First-principles data

the reaction H2O* → OH* + H* on Mo(321) precovered with 1.8 acac per nm², 1.67 nm² cell, acac: acetylacetonate; rev-vdW-DF2 (remark: not checked against measurements; the layer has a lower arrangement that the search missed); energy change of the surface reaction, each species adsorbed on its own -1.89 eV